Mg4MnRh5 (No. 123) by DFT-r2SCAN => Mn–Rh nearest-neighbor distance 2.62 angstrom, Mg–Rh nearest-neighbor distance 2.66 angstrom
Sc4Ir2Au (No. 166) by DFT-r2SCAN => Sc 3d orbital occupancy per atom 1.8, occupied Sc 3d band centre relative to EF -2.29 eV, Ir 5d orbital occupancy per atom 8.2, occupied Ir 5d band centre relative to EF -2.82 eV, Au 5d orbital occupancy per atom 9.5, occupied Au 5d band centre relative to EF -5.63 eV
La3AsS5Br2 (No. 9) by r2SCAN+rVV10 => electron effective mass for density of states calculations 2.0 m0, CB effective density of states at 300 K 7.2e+19 per cm³, gap to the next-higher conduction band 0.21 eV, hole mass 1.3 m0, hole DOS mass mdh 1.6 m0, effective density of states in the valence band at 300 K 5.2e+19 per cm³
VNi5 (No. 65) by DFT-r2SCAN => V–Ni nearest-neighbor distance 2.44 angstrom, nearest-neighbour Ni–Ni distance 2.45 angstrom
CaLa2N (No. 164) by r2SCAN+rVV10 => Ca-site Vzz -1.56 ×10²¹ V/m², ηQ(Ca) 0.00, unsigned quadrupole coupling constant (QCC) of Ca 1.54 MHz, Ca NQR frequency ν_NQR (highest line) 0.330 MHz, La-site Vzz -2.66 ×10²¹ V/m², ηQ(La) 0.00
Ni (R-3m) by DFT-r2SCAN => volume-normalised absorption cross-section of a small spherical particle in water over 400–700 nm 13 μm²/μm³, volume-normalised absorption cross-section of a small spherical particle in water over 700–1350 nm 3.2 μm²/μm³
Li3Tl2RhO6 (No. 12) by DFT-r2SCAN => average QTAIM atomic volume of Li 3.3 Å³, average QTAIM atomic volume of Tl 16.4 Å³, average QTAIM atomic volume of Rh 11.3 Å³, average QTAIM atomic volume of O 13.7 Å³
Ho2Ti2O7 (holmium titanate) (No. 227) by DFT-HSE06 (remark: 4f levels left out) => calculated band gap 4.48 eV
K2ReI6 (potassium hexaiodorhenate(IV)) (No. 14) by DFT-HSE06 => calculated band gap 2.29 eV
SrCr2As2 (No. 139) by DFT-r2SCAN => unsigned quadrupole coupling constant (QCC) of Cr 7.71 MHz, Cr NQR frequency ν_NQR (highest line) 3.86 MHz, As-site Vzz 6.92 ×10²¹ V/m², ηQ(As) 0.00, unsigned quadrupole coupling constant (QCC) of As 52.1 MHz, As NQR frequency ν_NQR (highest line) 26.0 MHz
Ag2HgF4 (No. 74) by DFT-r2SCAN => Hg–F nearest-neighbor distance 2.21 angstrom, Ag–F nearest-neighbor distance 2.31 angstrom
RbCd2GaO4 (No. 121) by DFT-r2SCAN => effective mass of holes in the a–b plane 1.8 m0, hole effective mass along the c axis 2.1 m0
RbIn5S8 (No. 12) by DFT-r2SCAN => modulus of elasticity in shear 16.5 GPa, E 44.0 GPa, Poisson's coefficient ν 0.33, density 4.50 g/cc, modulus of hydrostatic compression 43.1 GPa, universal anisotropy index A^U 2.3
RbCaFe2Br8 (No. 2) by r2SCAN+U+rVV10 shifted to the HSE06 gap => calculated blueshift of the absorption onset from the bandgap 0.85 eV, photon energy at which the direct absorption coefficient reaches 10 μm⁻¹ 3.13 eV, coefficient of direct absorption for 589 nm light 0.00 per μm, η_max of an ideal 0.5 μm thick solar cell (direct transitions only) 12.3 %
TiRh5P (No. 123) by DFT-r2SCAN => real part of the dielectric function at 633 nm 6.5, optical dielectric constant (imaginary part, 633 nm) 26
BaSr3Ti4O12 (No. 123) by DFT-r2SCAN => energy separation between the two highest valence bands 0.00 eV
La2MgNi4As3 (No. 115) by DFT-r2SCAN => bare intraband plasma frequency ħω_p 3.29 eV, smallest principal value of unscreened ħω_p 2.80 eV, lowest plasmon energy ħω_pl 15.21 eV, fraction of incident sunlight absorbed by an opaque specimen 50 %, visible transmittance T_vis at a film thickness of 10 nm 29 %, width of the energy range where the principal components of Re ε differ in sign 0.00 eV
V4Cr3Pt (No. 123) by DFT-r2SCAN => magnetic moment on the vanadium atom 1.26 Bohr magnetons
epsilon-magnesium hydroxyphosphate by DFT-r2SCAN => dE_g/dP 48.1 meV/GPa, calculated derivative of the band gap with respect to ln V -5.45 eV, calculated logarithmic volume derivative of the minimum direct bandgap -5.45 eV, modulus of hydrostatic compression 113 GPa
YCoGa2 (Cmmm) by DFT-r2SCAN => magnetic moment 0.00 μB/atom
CoRh4Al5 (No. 123) by DFT-r2SCAN => magnetic moment on the cobalt atom 0.73 Bohr magnetons
LaY2Si4 (Immm) by DFT-r2SCAN => Si 3p orbital occupancy per atom 2.9, occupied Si 3p band centre relative to EF -3.49 eV
La3P2Se (No. 164) by r2SCAN+rVV10 => elastic constant C11 135 GPa, elastic constant C12 41.4 GPa, elastic constant C13 55.8 GPa, elastic constant C33 117 GPa, elastic constant C44 60.8 GPa, elastic constant C14 21.4 GPa
Sc4CoNi2Cu (No. 166) by DFT-r2SCAN => atomic volume 15.9 Å³ per atom